Relaxed structures from a DFT study of the etch step SOCl2(g) → Cl (on 1 Zn) + SOCl (on 1 S) (SOCl2 breaking its S-Cl bond) on bare zinc-blende ZnS(110)

They can include metastable forms and reference structures, such as a clean host or a free molecule. Learned potentials proposed many of the starting structures, and made any amorphous part.

A slab (Cl2OS31Zn30), relaxed in r2SCAN+rVV10 with the first 24 atoms held:
64
Lattice="11.3905 0 0 0 10.7391 0 0 0 25" pbc="T T F"
S 1.898 3.935 6
S 5.695 3.935 6.001
S 9.492 3.935 6
S 1.898 9.304 6
S 5.695 9.304 6.001
S 9.492 9.304 6
Zn 0 5.002 6.551
Zn 3.797 5.002 6.551
Zn 7.594 5.002 6.551
Zn 0 10.372 6.551
Zn 3.797 10.372 6.551
Zn 7.594 10.372 6.551
S 0 1.351 8.039
S 3.797 1.351 8.039
S 7.594 1.351 8.039
Zn 1.899 2.705 7.959
Zn 5.695 2.704 7.959
Zn 9.492 2.705 7.959
S 0 6.721 8.039
S 3.797 6.72 8.039
S 7.594 6.72 8.039
Zn 1.899 8.074 7.959
Zn 5.695 8.073 7.959
Zn 9.492 8.074 7.959
Zn 7.594 0.002 9.936
S 1.9 4.01 9.927
S 5.702 3.999 9.938
S 9.486 3.998 9.938
Zn 3.807 5.363 9.925
Zn 7.595 5.377 9.941
Zn 11.381 5.36 9.921
S 1.9 9.375 9.921
S 5.696 9.376 9.934
S 9.488 9.376 9.931
Zn 3.797 10.737 9.938
Zn 11.388 10.732 9.935
S 0.004 1.333 11.824
S 3.79 1.341 11.837
S 7.595 1.35 11.835
S 3.808 6.724 11.809
S 7.599 6.738 11.834
S 11.378 6.731 11.796
Zn 1.889 2.683 11.87
Zn 5.689 2.69 11.906
Zn 9.505 2.686 11.906
Zn 1.896 8.07 11.877
Zn 5.695 8.098 11.919
Zn 9.499 8.112 11.923
Zn 3.839 5.022 13.296
Zn 7.596 5.01 13.303
Zn 11.347 5.034 13.279
Zn 7.604 10.375 13.335
Zn 3.766 10.408 13.405
Zn 0.045 10.461 13.472
S 1.891 3.996 13.805
S 1.903 9.226 13.843
S 5.705 3.93 13.871
S 9.491 3.932 13.869
S 5.694 9.325 13.878
S 9.511 9.329 13.88
O 0.481 1.248 15.084
Cl 3.378 1.345 15.661
S 1.358 1.946 16.004
Cl 1.122 0.95 17.827

A slab (Cl2OS31Zn30), relaxed in r2SCAN+rVV10 with the first 24 atoms held:
64
Lattice="11.3905 0 0 0 10.7391 0 0 0 25" pbc="T T F"
S 1.898 3.935 6
S 5.695 3.935 6.001
S 9.492 3.935 6
S 1.898 9.304 6
S 5.695 9.304 6.001
S 9.492 9.304 6
Zn 0 5.002 6.551
Zn 3.797 5.002 6.551
Zn 7.594 5.002 6.551
Zn 0 10.372 6.551
Zn 3.797 10.372 6.551
Zn 7.594 10.372 6.551
S 0 1.351 8.039
S 3.797 1.351 8.039
S 7.594 1.351 8.039
Zn 1.899 2.705 7.959
Zn 5.695 2.704 7.959
Zn 9.492 2.705 7.959
S 0 6.721 8.039
S 3.797 6.72 8.039
S 7.594 6.72 8.039
Zn 1.899 8.074 7.959
Zn 5.695 8.073 7.959
Zn 9.492 8.074 7.959
Zn 7.594 0.002 9.936
S 1.897 4.01 9.926
S 5.702 3.999 9.938
S 9.486 3.999 9.938
Zn 3.807 5.36 9.921
Zn 7.593 5.378 9.942
Zn 11.379 5.363 9.925
S 1.897 9.375 9.921
S 5.699 9.376 9.931
S 9.491 9.376 9.934
Zn 3.799 10.731 9.935
Zn 11.389 10.737 9.939
S 0.007 1.34 11.837
S 3.793 1.334 11.822
S 7.592 1.35 11.835
S 3.81 6.731 11.797
S 7.59 6.738 11.835
S 11.38 6.724 11.808
Zn 1.906 2.683 11.868
Zn 5.682 2.686 11.906
Zn 9.498 2.689 11.906
Zn 1.9 8.07 11.877
Zn 5.689 8.112 11.924
Zn 9.494 8.1 11.921
Zn 3.84 5.034 13.279
Zn 7.589 5.01 13.304
Zn 11.347 5.023 13.295
Zn 7.584 10.376 13.336
Zn 0.035 10.418 13.419
Zn 3.752 10.458 13.464
S 1.905 3.995 13.803
S 1.896 9.225 13.842
S 5.695 3.931 13.871
S 9.481 3.931 13.871
S 5.677 9.33 13.88
S 9.495 9.327 13.88
O 3.309 1.254 15.081
Cl 0.406 1.341 15.643
S 2.428 1.949 15.998
Cl 2.657 0.95 17.818

A slab (Cl2OS31Zn30), relaxed in r2SCAN+rVV10 with the first 24 atoms held:
64
Lattice="11.3905 0 0 0 10.7391 0 0 0 25" pbc="T T F"
S 1.898 3.935 6
S 5.695 3.935 6.001
S 9.492 3.935 6
S 1.898 9.304 6
S 5.695 9.304 6.001
S 9.492 9.304 6
Zn 0 5.002 6.551
Zn 3.797 5.002 6.551
Zn 7.594 5.002 6.551
Zn 0 10.372 6.551
Zn 3.797 10.372 6.551
Zn 7.594 10.372 6.551
S 0 1.351 8.039
S 3.797 1.351 8.039
S 7.594 1.351 8.039
Zn 1.899 2.705 7.959
Zn 5.695 2.704 7.959
Zn 9.492 2.705 7.959
S 0 6.721 8.039
S 3.797 6.72 8.039
S 7.594 6.72 8.039
Zn 1.899 8.074 7.959
Zn 5.695 8.073 7.959
Zn 9.492 8.074 7.959
S 1.898 4.004 9.934
S 5.696 4.01 9.926
S 9.493 4.003 9.935
Zn 0.002 5.369 9.932
Zn 3.793 5.37 9.932
Zn 7.597 5.37 9.932
S 1.895 9.37 9.93
S 5.696 9.372 9.93
S 9.492 9.373 9.933
Zn 0.001 10.738 9.935
Zn 3.793 10.728 9.933
Zn 7.593 10.735 9.932
S 0.002 1.348 11.833
S 3.791 1.338 11.81
S 7.592 1.35 11.829
S 0.006 6.724 11.824
S 3.798 6.726 11.824
S 7.587 6.727 11.824
Zn 1.907 2.696 11.904
Zn 5.678 2.684 11.869
Zn 9.495 2.697 11.902
Zn 1.908 8.094 11.916
Zn 5.685 8.095 11.913
Zn 9.496 8.071 11.903
Zn 3.767 5.009 13.302
Zn 7.61 5.007 13.297
Zn 11.385 5.006 13.304
Zn 0.014 10.366 13.323
Zn 7.602 10.357 13.304
Zn 3.79 10.501 13.486
S 5.688 3.947 13.823
S 1.887 3.932 13.867
S 9.49 3.93 13.867
S 1.906 9.302 13.871
S 5.699 9.314 13.866
S 9.5 9.301 13.862
O 3.839 1.218 15.144
S 4.975 1.622 15.967
Cl 4.293 3.186 17.124
Cl 5.118 0.178 17.466
